{"compound": "CH₃C(CH₂)NH₂ on θ-CuAl₂(101), Al/Cu termination", "method": "optB88-vdW//rev-vdW-DF2", "remark": "the same calculation in rev-vdW-DF2 missed its lab check on binding energies", "harmonic free energy of adsorption at 10 Pa (200 °C) [eV]": 0.28, "harmonic free energy of adsorption at 10 Pa (300 °C) [eV]": 0.53, "harmonic free energy of adsorption at 10 Pa (400 °C) [eV]": 0.78}
{"compound": "dissociation of adsorbed SiH₂Cl₂ into SiH₂Cl* and Cl* on Si-terminated NbSi₂(101̄2) bearing 7.8 CH₃O per nm²", "system": "cell cross-section 1.53 nm^2", "method": "harmonic transition-state theory on optB88-vdW//rev-vdW-DF2", "remark": "the same calculation in rev-vdW-DF2 missed its lab check on clean surfaces' barriers; the surface itself rearranges; an adsorbed state may be short-lived; it may split as it lands; the layer rearranges into a higher form than its reference, and a lower one may exist; only an estimate, as no saddle converged; further bonds break past the saddle", "log10 of the forward rate constant in s⁻¹ (200 °C)": -7.1, "log10 of the forward rate constant in s⁻¹ (300 °C)": -4.1, "log10 of the forward rate constant in s⁻¹ (400 °C)": -1.9}
{"compound": "3-layer stack of α-In2Se3-type Ga2Se3 (fourfold side down) in AbBcA BcCaB CaAbC stacking", "system": "stacking sequence read from the bottom up, capital letters denote anions", "method": "optB86b-vdW", "remark": "not checked against measurements; rough, as the gap is nearly or fully closed; sensitive to the choice of valence shells", "spacing between the facing atomic planes of layers 1 and 2 (from the bottom) [Å]": 3.102, "spacing between the facing atomic planes of layers 2 and 3 (from the bottom) [Å]": 3.101}
{"compound": "amorphous Ga-Zn oxide (Ga:Zn = 1:5)", "system": "O atom (bonded to 4 Zn; 3.48 Å from the defect) at an O vacancy holding one H (charge +1; as H on metal; the missing O was bonded to 2 Ga and 1 Zn; nearest metals Ga at 1.9 Å, Ga at 2.0 Å, Zn at 2.6 Å, Zn at 3.0 Å and Zn at 3.4 Å)", "method": "LAK on r2SCAN geometries", "remark": "such values missed their lab check; a learned potential made the glass", "quadrupole coupling C_Q of ¹⁷O [MHz]": -1.63}
{"compound": "WC", "space_group": "P-6m2", "system": "Fe migration by the vacancy mechanism, on W's site, paired with a vacancy of W", "method": "RPBE on r2SCAN geometries", "magnetic moment of Fe (in the lowest state) [μB]": 0.93}
{"compound": "bare Ru(0001) slab", "system": "C atom (bonded to 2 H, N and C) of intact adsorbed (3-aminopropyl)triethoxysilane, adsorbed at an areal density of 0.63/nm²", "method": "r2SCAN ΔSCF on r2SCAN+rVV10 geometries", "remark": "not checked against measurements", "core-level C 1s binding-energy shift (relative to C bonded to 2 H, N and C in gaseous APTES, after adding the adsorbate-free surface's work function) [eV]": 0.37, "initial-state part of the C 1s shift (relative to C bonded to 2 H, N and C in gaseous APTES, after adding the adsorbate-free surface's work function) [eV]": 2.49, "final-state (screening) part of the C 1s shift (relative to C bonded to 2 H, N and C in gaseous APTES, after adding the adsorbate-free surface's work function) [eV]": -2.12}
{"compound": "C–SiCl bond scission in cyclo[C(CH₃)(SiCl)CHCHCHCH]* giving (MeCp)* + SiCl* on Si-terminated ZrSi₂(021) (lattice axes c < a < b)", "method": "RPBE//rev-vdW-DF2", "activation barrier from the adsorbed reactant [eV]": 0.20}
{"compound": "ceria (CeO2)", "space_group": "Fm-3m", "system": "interstitial Fe, in the growth that favours it most, with chemical potentials relative to the elements of 0 eV for Fe", "method": "r2SCAN with HSE06 band edges", "remark": "a lower state may be missing; an unsure finite-size correction; not checked against measurements", "formation energy with Fermi level at valence band top (charge +6) [eV]": -6.18, "formation energy with Fermi level at valence band top (charge +5) [eV]": -5.90}
{"compound": "[Ti(C₂O₄)(H₂O)₄]⁺ in aqueous solution", "system": "octahedral, doublet, ligand bound by 2 carboxyl O; ligand, in any protonation state: oxalate", "method": "ωB97M-V/SMD//B3LYP-D4 with no outer waters", "intrinsic atomic orbital charge on Ti [e]": 1.46, "intrinsic atomic orbital charge on the oxalate ligand [e]": -1.33, "mean intrinsic atomic orbital charge per water ligand [e]": 0.22, "intrinsic atomic orbital charge on the most positive H [e]": 0.449, "spin population on Ti": 0.98}
{"compound": "H interstitial near the GeO₂–Ge(001) interface", "system": "z = 0.3 Å into a-GeO₂ (z = 0 at interface 1), nearest bonded atoms 1 O at q = +1 and 1 Ge at q = -1", "method": "r²SCAN", "remark": "one site in one model; shallow levels aren't counted; includes a wider rearrangement of the stack", "stable charge with the Fermi level at the VBM of Ge [e]": 1, "stable charge with the Fermi level at the CBM of Ge [e]": -1}
{"compound": "HCOOH(ads) → COOH(ads) + H(ads) on acetylacetonate-covered Rh(211) (1.7 ligands/nm²)", "system": "1.78 nm² cell, acac: acetylacetonate", "method": "rev-vdW-DF2", "remark": "this method missed its lab check on clean surfaces' barriers; any barrier to entering the layer is left out; no saddle, as the path falls straight to the products", "energy of the proposed path's top relative to the gas-phase reactant [eV]": -0.77}
{"compound": "the reaction 18/7 Mo5Si3(s) + MoH2Cp2(g) → 27/7 MoSi2(s) + 10 MoC(s) + 6 H2(g)", "method": "r2SCAN+rVV10//rev-vdW-DF2", "remark": "this method missed its lab check, putting depositions too far uphill", "electronic reaction energy [eV]": -2.57, "reaction free energy with each gas at 1 bar (200 °C) [eV]": -6.07, "reaction free energy with each gas at 1 bar (300 °C) [eV]": -6.51, "reaction free energy with each gas at 1 bar (400 °C) [eV]": -6.99}
{"compound": "gaseous Al(OAc)3", "system": "name: tris(acetato)aluminium", "method": "binary-encounter-Bethe (BEB) theory on G0W0 levels//ωB97X-D3(BJ)", "remark": "this method missed its lab check", "peak total electron-impact ionization cross section [Å²]": 25.3}
{"compound": "H elimination from adsorbed Pt(CH₃)₂(CO)₂ to adsorbed Pt(CH₂)(CH₃)(CO)₂ on Si-terminated PtSi(011) (lattice axes b < a < c) carrying 17.7 Pt/nm²", "system": "cell cross-section 1.58 nm^2", "method": "optB88-vdW//rev-vdW-DF2", "remark": "the same calculation in rev-vdW-DF2 missed its lab check on clean surfaces' barriers; the surface itself rearranges; only an estimate, as no saddle converged; the clean surface's value is doubtful; it binds differently on the clean surface", "energy of the transition state less that on the clean surface, both relative to the gas [eV]": -1.12}
{"compound": "SiCl3N(C(CH3)(NCH(CH3)2))(CH(CH3)2) adsorbed on Ni/Si-terminated NiSi(010) (axes b < a < c)", "method": "rev-vdW-DF2", "remark": "a lower, chelated state may have been missed", "zero-point energy change on adsorption [eV]": -0.04, "net Bader charge on the adsorbate [e]": -1.28, "work function change on adsorption (one adsorbate per 1.73 nm²) [eV]": -0.31, "highest harmonic wavenumber of the adsorbate [cm-1]": 3057}
{"compound": "a-InGaZnO (In:Ga:Zn = 2:3:1)", "system": "O atom (bonded to 2 In and 1 Ga; 2.76 Å from the defect) at an O vacancy holding one H (charge +1; as H on metal; the missing O was bonded to 2 In and 2 Ga; nearest metals In at 2.1 Å, Ga at 2.2 Å, Ga at 2.4 Å, In at 2.5 Å and Zn at 2.9 Å)", "method": "HSE06 on r2SCAN geometries", "remark": "such values missed their lab check; a learned potential made the glass", "quadrupole coupling C_Q of ¹⁷O [MHz]": 5.32}